Simulation summary

When BaSrBi2B2S8 (Cm) is calculated with PET-MAD-S 1.6 (machine-learned potential) (remark: doubtful: the cell and its end members may not have kept one structure), the alloy formation enthalpy from the C2/m parent compounds BaBiBS4 and SrBiBS4 is 1.756 meV per atom.